Simulation summary

- HfO₂(-111) (monoclinic, fluorinated, F coverage 18.3 nm⁻²), Hf atom (bonded to 4 N, and to F of the surface) of intact adsorbed Hf(NEtMe)4, coverage 0.76 per nm²: PBEsol ΔSCF on r2SCAN+rVV10 geometries (remark: not checked against measurements; the surface is metastable, as it has a lower form; a bond of the surface opens; less sure for a transition metal in a compound) hafnium 4f7/2 photoemission binding-energy shift ΔE_b, referenced to Hf bound to 4 N in tetrakis(ethylmethylamino)hafnium gas 1.40 eV